hafnon (HfSiO4), vanadium substituting for Hf by DD-RSH-CAM -> distance from the V atom to its nearest neighbour, O (charge -2) 2.14 Å, displacement of the V atom from the lattice site (charge -2) 0.30 Å, distance from the V atom to its nearest neighbour, O (charge -3) 2.14 Å, displacement of the V atom from the lattice site (charge -3) 0.29 Å